First-principles data

When ZrTiSiGe [Pmm2] (2 + 2 superlattice) is calculated with DFT-LDA, the near-Fermi-level density of states (DOS, window half-width ≈ 0.4 eV) is 0.562 states/eV per atom.

We ran TPSS on Sc2HfIn [P4/mmm] and found that its near-Fermi-level density of states (DOS, window half-width ≈ 0.4 eV) is 0.982 states/eV per atom.

We ran GGA-PBEsol on PtAuIn3 [P2/m] (1 + 1 superlattice) and found that its near-Fermi-level density of states (DOS, window half-width ≈ 0.4 eV) is 0.311 states/eV per atom.

We ran DFT-LDA on CrMoO4 [R3m, rhombohedral] ((1+1) SL) and found that its near-Fermi-level density of states (DOS, window half-width ≈ 0.4 eV) is 0.135 states/eV per atom.

We ran HISS on 6R-TaS2 [R3m] and found that its near-Fermi-level density of states (DOS, window half-width ≈ 0.4 eV) is 0.412 states/eV per atom.

We ran HISS on Zr2PtCo3Si4 [P-4m2, tetragonal] and found that its near-Fermi-level density of states (DOS, window half-width ≈ 0.4 eV) is 0.283 states/eV per atom.

We ran r2SCAN-L on Zn2GaAl [C2/m, monoclinic] and found that its near-Fermi-level density of states (DOS, window half-width ≈ 0.4 eV) is 0.306 states/eV per atom.

We ran r²SCAN on Ta2Nb2FePt [Cmmm, orthorhombic] ((2+2) SL) and found that its near-Fermi-level density of states (DOS, window half-width ≈ 0.4 eV) is 0.958 states/eV per atom.

When YInN [P3m1, trigonal] ((2+2) SL) is calculated with WC, the near-Fermi-level density of states (DOS, window half-width ≈ 0.4 eV) is 0.410 states/eV per atom.

When YbPtPb2 [P4/mmm, tetragonal] is calculated with rVV10+SOC, the near-Fermi-level density of states (DOS, window half-width ≈ 0.4 eV) is 2.530 states/eV per atom, the arithmetic mean of the Voigt and Reuss shear moduli is 18.35 GPa, the polycrystalline Young's modulus (Hill) is 50.21 GPa, the elastic stiffness coefficient c11 is 86.34 GPa, the elastic stiffness coefficient c12 is 68.71 GPa and the elastic stiffness coefficient c13 is 50.21 GPa.

We ran r²SCAN on MnCoPtAl [F-43m] and found that its near-Fermi-level density of states (DOS, window half-width ≈ 0.4 eV) is 0.228 states/eV per atom, its spin polarization near the Fermi level is 65.18 % and its largest local spin magnetic moment μ_spin is 3.585 Bohr magnetons.

When Mn2Cu5Ni5 [Pmm2] (1 + 1 superlattice) is calculated with HISS (remark: not the ground state), the near-Fermi-level density of states (DOS, window half-width ≈ 0.4 eV) is 0.241 states/eV per atom, the spin polarization near the Fermi level is -6.58 % and the largest local spin magnetic moment μ_spin is 4.271 Bohr magnetons.

We ran GGA-PBEsol on TiSe [P-6m2] and found that its near-Fermi-level density of states (DOS, window half-width ≈ 0.4 eV) is 0.368 states/eV per atom.

We ran r²SCAN on MnWP2 [P63/mmc, hexagonal] and found that its near-Fermi-level density of states (DOS, window half-width ≈ 0.4 eV) is 0.411 states/eV per atom, its spin polarization near the Fermi level is -32.40 % and its largest local spin magnetic moment μ_spin is 2.543 Bohr magnetons.

We ran rVV10 on Fe3Pd2Pt2Ni [P4/nmm, tetragonal] ((2+2) SL) and found that its near-Fermi-level density of states (DOS, window half-width ≈ 0.4 eV) is 0.907 states/eV per atom, its spin polarization near the Fermi level is -53.54 %, its largest local spin magnetic moment μ_spin is 3.167 Bohr magnetons, its magnetocrystalline anisotropy K per atom (K > 0 for an easy axis) is 0.439 meV per atom, its uniaxial magnetocrystalline anisotropy constant Ku (positive for easy axis) is 4.989 MJ/m³ and its μ_orb of the most magnetic element is 0.078 Bohr magnetons.

We ran r²SCAN on BaSrAu2P2 [Pmm2, orthorhombic] ((2+2) SL) and found that its near-Fermi-level density of states (DOS, window half-width ≈ 0.4 eV) is 0.196 states/eV per atom.

When Sc2Hf4AsP [Amm2, orthorhombic] ((1+1) SL) is calculated with TPSS, the near-Fermi-level density of states (DOS, window half-width ≈ 0.4 eV) is 0.799 states/eV per atom.

We ran HSE03 on Sr2Ag2Pd2ZnGe3 [P-4m2] (1 + 1 superlattice) and found that its near-Fermi-level density of states (DOS, window half-width ≈ 0.4 eV) is 0.393 states/eV per atom.

When Co2PtPdCuSi [Pmm2, orthorhombic] ((1+1) SL) is calculated with BEEF-vdW, the near-Fermi-level density of states (DOS, window half-width ≈ 0.4 eV) is 0.902 states/eV per atom, the spin polarization near the Fermi level is -65.85 % and the largest local spin magnetic moment μ_spin is 1.321 Bohr magnetons.

When Nb2IrPtSi2 [Pmc21, orthorhombic] ((1+1) SL) is calculated with HSE, the near-Fermi-level density of states (DOS, window half-width ≈ 0.4 eV) is 0.334 states/eV per atom.

We ran HSE on TaCo2 [Fd-3m] and found that its near-Fermi-level density of states (DOS, window half-width ≈ 0.4 eV) is 0.800 states/eV per atom, its spin polarization near the Fermi level is 12.20 % and its largest local spin magnetic moment μ_spin is 1.512 Bohr magnetons.

When Mg4Y6AlZn [P2/m, monoclinic] ((1+1) SL) is calculated with r²SCAN, the near-Fermi-level density of states (DOS, window half-width ≈ 0.4 eV) is 0.837 states/eV per atom.

When Sc2Ir4SnGe [P4/nmm, tetragonal] ((2+2) SL) is calculated with HSE (remark: doubtful: the k-mesh, or the interpolation on it, may be too coarse), the near-Fermi-level density of states (DOS, window half-width ≈ 0.4 eV) is 0.132 states/eV per atom.

We ran DFT-LDA on Co2FeGa [Fm-3m] and found that its near-Fermi-level density of states (DOS, window half-width ≈ 0.4 eV) is 0.674 states/eV per atom, its spin polarization near the Fermi level is -34.26 %, its largest local spin magnetic moment μ_spin is 2.662 Bohr magnetons, its magnetocrystalline anisotropy K per atom (K > 0 for an easy axis) is 0.000 meV per atom, its uniaxial magnetocrystalline anisotropy constant Ku (positive for easy axis) is 0.000 MJ/m³ and its μ_orb of the most magnetic element is 0.054 Bohr magnetons.